First-principles data

r²SCAN on r²SCAN+rVV10 geometries predicts that a surface Ta atom (bonded to 5 N, and to 2 C of the adsorbate; 0.6 Å below the adsorbate-free surface's top heavy atom) beside intact adsorbed MgCp2 on clean, distorted cubic TaN(100) surface (coverage = 0.65/nm2) (remark: the thin slab distorts; the surface is metastable, as it has a lower form; partly dissociated, with a bond stretched by over 18%) has a ground-state partial charge on Ta from Bader analysis of 1.84 e and a Bader charge of Ta with the core hole (hole charge included) of 1.33 e.

optB88-vdW//rev-vdW-DF2 gives the reaction SiH3Cl* → SiH2Cl* + H* on Si-terminated tetragonal MoSi2(112) precovered with 3.6 (Cp) per nm² (1.65 nm² cell) (remark: not checked against measurements; the search may have missed a lower arrangement of the layer) a surface reaction energy ΔE, each adsorbate in its own cell of 0.07 eV.